According to LAK on r2SCAN geometries, an O atom (bonded to 1 Ga and 3 Zn; 2.74 Å from the defect) at an O vacancy holding one H (charge +1; as H on metal; the missing O was bonded to 2 In and 2 Zn; nearest metals Zn at 1.9 Å, In at 2.0 Å, In at 2.4 Å, Zn at 2.5 Å and Zn at 3.8 Å) in amorphous InGaZnO4 (remark: such values missed their lab check; a learned potential made the glass; the sign means little, as η is near 1) has a ¹⁷O quadrupole coupling C_Q (eQV_zz/h) of 3.44 MHz.